{"compound": "W2B", "space_group": "I4/mcm, #140", "system": "lead replacing tungsten, Pb doping level: 25%", "method": "AM05", "density of states within about 0.4 eV of the Fermi level [states/eV per atom]": 0.473}
{"compound": "AlGa3P4S12Se4", "space_group": "P1, #1", "method": "r2SCAN", "formation energy [eV/atom]": -0.5}
{"compound": "Pt5CuP", "space_group": "P4/mmm", "system": "neutral N interstitial, 28-atom cell, from the pure elements", "method": "r2SCAN+SOC", "remark": "doubtful: it includes the strain energy of another functional's geometry", "formation energy [eV]": 2.1}
{"compound": "IrCu7", "space_group": "Fm-3m, #225", "system": "silver replacing copper (next to 10 Cu and 2 Ir), 1/28 substitution", "method": "r2SCAN", "lattice constant a [Å]": 7.286, "mean distance from the doped site to its 12 nearest neighbours [Å]": 2.633, "change in volume per atom [%]": 1.547}
{"compound": "Ag2HgSiS2Se2", "space_group": "Fmm2", "system": "As substituting for S, 1 in 8", "method": "r2SCAN", "lattice constant a [Å]": 8.167, "lattice constant b [Å]": 8.134, "lattice constant c [Å]": 11.66, "mean distance from the doped site to its nearest neighbour [Å]": 2.353, "change in volume per atom [%]": 0.366}
{"compound": "RbKMg2Bi2", "space_group": "P4mm, #99", "method": "r2SCAN", "shear modulus (Hill average) [GPa]": 13.16, "Young's modulus (Hill average) [GPa]": 32.60, "elastic constant C11 [GPa]": 50.77, "elastic constant C12 [GPa]": 6.94, "elastic constant C13 [GPa]": 11.71, "elastic constant C33 [GPa]": 29.14}
{"compound": "CsRbTlBi(010) surface", "space_group": "Imm2, #44", "system": "film thickness 12.5 Å", "method": "HSE06", "ionization energy [eV]": 2.0}
{"compound": "Ba2PN3(110) surface", "space_group": "Cmcm, #63", "system": "film thickness 5.5 Å", "method": "r2SCAN", "surface energy [J/m2]": 0.8}
{"compound": "Nb2AlC MAX phase", "space_group": "P63/mmc", "system": "Bi substituting for Al, 1 in 8", "method": "HSE06", "density of states within about 0.4 eV of the Fermi level [states/eV per atom]": 0.308}
{"compound": "VCo2Ga3", "space_group": "P4/mmm, #123", "system": "neutral vanadium-on-cobalt antisite defect, periodic cell with 24 atoms", "method": "WC", "remark": "doubtful: the run may have ended in a false, metastable or unconverged electronic or spin state", "density of states within about 0.4 eV of the Fermi level [states/eV per atom]": 0.817, "net spin moment of the cell [μB]": 0.000, "largest spin moment on one atom [μB]": 0.000}
{"compound": "Au4CuGa(010) surface", "space_group": "Cmmm, #65", "system": "film thickness 16.3 Å", "method": "r2SCAN+D3(BJ)-ATM", "work function [eV]": 4.8}
{"compound": "Pt2CuAl", "space_group": "P4/mmm", "system": "Mn substituting for Cu, 12.5% Mn", "method": "r2SCAN", "density of states within about 0.4 eV of the Fermi level [states/eV per atom]": 0.225, "spin polarisation near the Fermi level [%]": -10.28, "net spin moment of the cell [μB]": 4.161, "largest spin moment on one atom [μB]": 4.007}